PBEsol on rescaled r2SCAN geometries predicts that the Ru_Mo-N_i pair in Mo (Im-3m) (separated by 3.55 Å, 2 host atoms adjacent to both, 6 Mo around N, 108-site supercell) (remark: not checked against measurements; the interaction reaches far, so further shells and periodic images may matter) has an E_b (positive if bound) of 0.079 eV.
optB86b-vdW on r2SCAN geometries predicts that Cd on C's site in Ta2AlC (P63/mmc) (remark: not checked against measurements) has a Cd impurity formation energy, referenced to bulk Cd and diamond of 9.10 eV.
r2SCAN predicts that vacancy-assisted La migration in TiN (Fm-3m) (substitutional on the Ti site, paired with V_Ti) (remark: not checked against measurements; activation energies built on it missed their lab check) has an E_m (3D) of 3.47 eV and an E_saddle,max (solute hops) − E_min (solute–vacancy pair) of 2.27 eV.
PBEsol on HSE06 geometries gives Zr_Si-S_O in alpha-quartz SiO2 (P3221) (charge +3, spin 1/2, about C1 symmetry, nucleus: Zr with 6 O at 1.88 to 2.63 Å, part of the defect, 3.82 Å from the atom with the most spin) (remark: the isotropic part is numerically unsure by about 3 MHz; the isotropic part lacks core polarization) an isotropic component of the ⁹¹Zr hyperfine tensor of 0.76 MHz.
rev-vdW-DF2 gives the reaction Mo2N(s) + MoO2Cl2(g) → MoCl2(s) + MoO2(s) + MoN(s) (remark: this method missed its lab check, putting depositions too far uphill) a ZPE-uncorrected reaction energy (electronic energies only) of -2.44 eV, a thermodynamic driving force as ΔG of reaction at 200 °C, each gas at 1 bar of -1.18 eV, a thermodynamic driving force as ΔG of reaction at 300 °C, each gas at 1 bar of -0.93 eV and a thermodynamic driving force as ΔG of reaction at 400 °C, each gas at 1 bar of -0.69 eV.
HSE06 on r2SCAN geometries gives an O atom (neighbours Zn at 1.99 Å (which has 4 O), In at 2.09 Å (6 O), In at 2.11 Å (4 O), In at 2.22 Å (6 O); 3.51 Å from the defect) at an O vacancy (charge 0; the missing O was bonded to 3 In; nearest metals In at 1.7 Å, In at 2.1 Å, In at 3.4 Å, In at 3.6 Å and In at 3.8 Å) in amorphous In-Zn oxide (In:Zn = 2:1) (remark: such values missed their lab check; a learned potential made the glass; it may ionize in a larger cell) a ¹⁷O NMR quadrupolar coupling parameter C_Q of 3.25 MHz and a quadrupolar asymmetry parameter η_Q of 0.73.
RPBE//r2SCAN+rVV10 gives the etch step (*Si)2(*SiH)Si• + F2(g) → (*Si)2(*SiH)SiF + F(g) (the dangling bond taking F from F2) on Si(100)-(2×1):H with one H per dimer atom (1.18 nm² surface cell) (remark: not checked against measurements; other bonds change too) an E_rxn (non-interacting products minus non-interacting reactants) of -3.66 eV, an energy change on forming the adsorbed products from the separated reactants of -7.23 eV and an energy required to desorb the volatile reaction product of 3.58 eV.
HSE06 on r2SCAN geometries gives a Zn atom (neighbours O at 1.88, 1.93, 2.04 and 2.09 Å; nearest metal Ga at 2.93 Å; 2.67 Å from the defect) at an O vacancy (charge +2; the missing O was bonded to 2 Ga and 1 Zn; nearest metals Ga at 2.0 Å, Ga at 2.3 Å, Ga at 2.6 Å, Zn at 2.7 Å and In at 3.4 Å) in non-crystalline In–Ga–Zn oxide with [In]:[Ga]:[Zn] = 1:4:1 (remark: such values missed their lab check; a learned potential made the glass; includes a lasting rearrangement of the glass) a ⁶⁷Zn NQCC (C_Q) of 27.7 MHz and a quadrupolar asymmetry parameter η_Q of 0.85.
RPBE predicts that Ti substituting for Al at the Σ9 (221)[1-10] symmetric tilt grain boundary in CsCl-type RuAl (one solute atom per 0.80 nm²) (remark: not checked against measurements) has an energy of the solute at its most stable segregation site minus that on a substitutional site in bulk RuAl of 0.05 eV.
HSE06 predicts that Nb_Zr-Ge_Zr in baddeleyite (ZrO2) (charge 0, spin 1/2, about C1 symmetry, nucleus: Nb with 7 O at 1.94 to 2.30 Å, part of the defect, 3.88 Å from the atom with the most spin) (remark: transition-metal guests' couplings missed their lab check; this charge is never the stable one) has an isotropic HFCC of niobium-93 of -8.79 MHz and an anisotropic hyperfine constant b of ⁹³Nb (A∥ = a + 2b) of 1.81 MHz.
optB88-vdW predicts that Sb2Te3 (R-3m) (tetradymite structure, uniaxial tensile stress along [2-1-10]) (remark: not checked against measurements; in r2SCAN+rVV10 an instability sets in before the peak) has an engineering strain corresponding to the ideal tensile strength of 22.5 %.
PBEsol predicts that ZrO2 in the tetragonal P42/nmc structure with Al replacing 3.12% of the cations and H replacing 1.56% of the anions (cell and ions relaxed to zero stress, single Zr31AlO63H SQS cell) (remark: not checked against measurements) has a pseudocubic lattice parameter, shortest axis of 5.058 Å, an intermediate pseudocubic lattice parameter of 5.058 Å and a largest of the three pseudocubic cell lengths of 5.167 Å.
B3LYP-D4/C-PCM predicts that the wet-etch step in which HBr in water breaks the Al-N bond of the AlN cluster model AlCl2(H2O)-NH2 (microsolvated by 3 additional H2O, c(preassociated etchant) = 1 mol/L, entering ligand first adds to the metal center) (remark: this method missed its lab check; the metal has fewer neighbors than in many solids, so may react far more easily than its film; the metal may hold too few waters; ωB97M-V's barriers on metals are below measured ones) has a ΔG(lower → upper point) at T = 25 °C using the barrier-determining pair from ωB97M-V of 91.1 kJ/mol.
HSE06 on r2SCAN geometries gives the O atom (of those within 4 Å) whose 1s level changes most at an O vacancy (charge 0) in amorphous ternary oxide containing indium and gallium in a mole ratio of 1 to 2 (remark: such values missed their lab check; a learned potential made the glass; some sites may ionize in a larger cell; some sites include a lasting rearrangement of the glass) a ¹⁷O C_Q magnitude (mean of the 3 sites with 2 In and 2 Ga neighbors) of 2.66 MHz and a ¹⁷O C_Q magnitude (mean of the 14 sites with 1 In and 2 Ga neighbors) of 5.20 MHz.
G0W0@ωB97X-D3(BJ)//ωB97X-D3(BJ) predicts that gaseous Si(NH2)(OMe)3 (name: aminotrimethoxysilane) has an electron binding energy of occupied level 13, numbered downward from the highest with degenerate levels taken together of 16.4 eV, an electron binding energy of occupied level 14, numbered downward from the highest with degenerate levels taken together of 17.2 eV and an electron binding energy of occupied level 15, numbered downward from the highest with degenerate levels taken together of 18.1 eV.
binary-encounter-Bethe (BEB) theory on G0W0 levels//ωB97X-D3(BJ) predicts that gaseous ScS (name: scandium monosulfide) (remark: not checked against measurements) has a total electron impact ionisation cross-section at 8 eV of 0.258 Å², a total electron impact ionisation cross-section at 10 eV of 1.37 Å², a total electron impact ionisation cross-section at 12 eV of 2.94 Å², a total electron impact ionisation cross-section at 15 eV of 4.83 Å², a total electron impact ionisation cross-section at 20 eV of 6.95 Å² and a total electron impact ionisation cross-section at 30 eV of 9.13 Å².
PBEsol on HSE06 geometries gives Zr_Hf-Ta_Hf in baddeleyite-type HfO2 (charge 0, spin 1/2, about C1 symmetry, nucleus: Hf with 7 O at 2.04 to 2.26 Å, 3.29 Å from the atom with the most spin) a net spin within the atom's Voronoi cell of 0.002 electrons.
DD-PBE0 on HSE06 geometries gives Fe on Ga's site next to Si on Ga's site in wurtzite GaN (P63mc) (charge +1, spin 5/2, about C1 symmetry, nucleus: Ga with 4 N at 1.94 to 1.96 Å, 3.19 Å from the atom with the most spin) a ⁶⁹Ga quadrupolar coupling constant C_Q of 4.88 MHz and a net spin within the atom's Voronoi cell of 0.010 electrons.
r2SCAN gives Si2N2O (Cmc21) (sinoite structure, axes c < b < a, in tension along [001], other stresses relaxed) a volume change at 1% tensile strain of 0.8 %, a volume change at 2.5% tensile strain of 1.9 %, a volume change at 5% tensile strain of 3.9 %, a volume change at 7.5% tensile strain of 5.7 %, a volume change at 10% tensile strain of 7.5 % and a volume change at 12.5% tensile strain of 9.4 %.
r2SCAN gives an O atom (bonded to 1 In, 1 Ga and 1 Zn; 3.65 Å from the defect) at interstitial H (charge +1; as a hydroxyl; nearest metals Zn at 2.5 Å, In at 2.7 Å, Zn at 2.7 Å, In at 2.8 Å and Ga at 3.1 Å) in non-crystalline In–Ga–Zn oxide with [In]:[Ga]:[Zn] = 2:3:1 (remark: such values missed their lab check; a learned potential made the glass; includes a lasting rearrangement of the glass) a ¹⁷O NMR quadrupolar coupling parameter C_Q of 4.55 MHz and a quadrupolar asymmetry parameter η_Q of 0.81.
ωB97M-V/SMD//B3LYP-D4 gives the first transition state in the aqueous cleavage of the Ge-N bond of GeF3-NHGe(OH)3 (a cluster model of the oxidised surface of a nitride of Ge) by HF (3 further explicit waters, etchant at 1 mol/L, associative path; at this point: Ge-O forms and H transfer) a Wiberg bond index of the Ge–N bond to the leaving group of 0.92, a q_IAO(central Ge) of 1.92 e, a q_IAO(leaving N) of -1.10 e and a Wiberg bond index (WBI) for the incipient Ge–O bond of 0.04.
r2SCAN+rVV10 gives the ligand transfer F* + AlCl(CH3)2 → Cl* + AlF(CH3)2, which hands Cl to a top Sc atom (originally bonded to 5 F; already with 1 Cl in place of as many F) on five-coordinate site of ScF3(100) (1.62 nm² surface cell) (remark: not checked against measurements; other bonds change too) a ΔE_rxn from the most strongly bound state found to the separated products of 2.64 eV.
HSE06 at r2SCAN's lattice gives S_O-Ag_Zn in wurtzite ZnO (charge state 0, approximately C_3v symmetry) an average distance between the defect S atom and 3 neighboring Zn atoms of 2.265 Å.
LAK on r2SCAN geometries predicts that anatase TiO2 (I41/amd) with F on 3.12% of the O sites (1.8×10²¹ cm⁻³) (periodic array of neutral dopants, at the undoped r2SCAN lattice, no spin-orbit coupling) (remark: the same calculation in HSE06 missed its lab check) has a computed band gap change of the undoped host at the same electron concentration in a jellium background of 0.086 eV, an electron optical mass in the jellium-doped pure host at equal carrier density of 1.14 m₀ and an unscreened plasma energy ħω_p of the undoped host at the same electron density in jellium of 1.49 eV.